Computed values

tungstenite (tungsten disulfide) [P6₃/mmc, no. 194], interstitial Mg (Mgᵢ), chemical potentials referenced to the elemental phases
functional: r2SCAN+rVV10 with HSE06 band edges
remark: a lower state may be missing; not checked against measurements
formation energy with Fermi level in mid gap: 0.43 eV
most stable charge with Fermi level in mid gap: 2 e

a-Si₃N₄ with 4.3 NH₂/nm² and 4.3 NH/nm², Cl atom (bonded to Si; accepting an H bond from N; Cl-Si 2.21 Å) of intact adsorbed SiHCl3, coverage = 0.86/nm2
functional: HSE06 ΔSCF on r2SCAN+rVV10 geometries
remark: not checked against measurements; one small patch, and a learned potential made the glass; the surface is metastable, as it has a lower form
core-level Cl 2p3/2 binding-energy shift (relative to Cl bonded to Si in gaseous SiHCl3): -3.87 eV